Computed values

DFT-PBEsol gives NaBiF2Br2 (space group P4mm) ((001) biaxial strain, ε∥ = +2%, ε⊥ = 0) a minimum optical phonon frequency ω_min at the Γ point (imaginary modes negative) of 12.36 cm-1.
DFT-PBEsol predicts that trigonal Te (space group P3121) (+1.5% biaxial strain in the (10-10) plane, other dimensions held) has a minimum optical phonon frequency ω_min at the Γ point (imaginary modes negative) of 76.57 cm-1.
Stillinger-Weber (force field) gives Hg6ZnS7 (space group I-4m2) a minimum optical phonon frequency ω_min at the Γ point (imaginary modes negative) of 25.78 cm-1.
revPBE+D3(BJ) predicts that NaInSe2 (space group R-3m) (under uniaxial strain of +2.4% in the [1-100] direction, other dimensions fixed) has a minimum optical phonon frequency ω_min at the Γ point (imaginary modes negative) of 96.29 cm-1.
MACE-MPA-0 (machine-learned potential) predicts that WCoNiSi6 (space group P3m1) has a minimum optical phonon frequency ω_min at the Γ point (imaginary modes negative) of 80.66 cm-1.
PET-MAD-S 1.6 (machine-learned potential) predicts that Rb4SnS4 (space group P-43m) has a minimum optical phonon frequency ω_min at the Γ point (imaginary modes negative) of 49.67 cm-1.
PET-OMat-S (machine-learned potential) predicts that Mo2Ga3 (space group P4/m) has a minimum optical phonon frequency ω_min at the Γ point (imaginary modes negative) of 104.8 cm-1.
DFT-PBEsol gives RbCuTe (space group P4/nmm) (+1% (001) biaxial strain) a minimum optical phonon frequency ω_min at the Γ point (imaginary modes negative) of -38.91 cm-1.